According to DFT-r2SCAN, one N atom replacing one O atom in amorphous In-Ga-Zn oxide (In:Ga:Zn atomic ratio 3:2:1) (4-fold O site, pre-defect distances 1.88/1.89 Å to Ga and 2.25/2.29 Å to In) (remark: a learned potential made the glass; not checked against measurements, and a related check on crystals missed; one site in one model) has a (+/-) level relative to the valence band maximum of 0.68 eV.